First-principles data

Cl-for-Ru substitution at the Σ5 (310)[001] symmetric tilt grain boundary in RuAl of CsCl type, substituting on the most open Ru site, one solute atom per 0.84 nm² / r²SCAN (remark: not checked against measurements) / E_seg relative to a substitutional site in bulk RuAl (negative if bound): -1.83 eV